| crystal | space group | case | functional | remark | isotropic ¹⁷⁷Hf hyperfine coupling a [MHz] | axial ¹⁷⁷Hf hyperfine coupling b (A∥ = a + 2b) [MHz] |
|---|---|---|---|---|---|---|
| monoclinic HfO2 | P21/c | S on O's site next to a vacancy of O, charge +1, spin 1/2, on the O site with 3 Hf at a mean 2.08 Å and the O site with 3 Hf at a mean 2.08 Å, about C1 symmetry, nucleus: Hf with 6 O at 2.04 to 2.22 Å, with the most spin | r²SCAN on HSE06 geometries | hardly checked against measurements for such a metal; the orbital term is left out, and may be large; the isotropic part lacks core polarization | 88.3 | 10.4 |